DFT results

1. tetragonal AlPd2 in #139, (100) surface, film thickness 13.2 Å: r2SCAN-L (remark: doubtful: it includes the strain energy of another functional's geometry) specific surface energy 1.81 J/m²
2. rhombohedral ZnYAsO in #166, (11-20) surface, film thickness 7.8 Å: r2SCAN+D3(BJ)-ATM specific surface energy 1.03 J/m²